Calculated properties

With r²SCAN, we obtain for LaPd6Te2 (I4mm, tetragonal) a calculated E_gap of 0.00 eV.

Calculations on argyrodite Cu7PS6 (P213, cubic) with r²SCAN yield an ion-clamped dielectric constant (r²SCAN) of 9.11.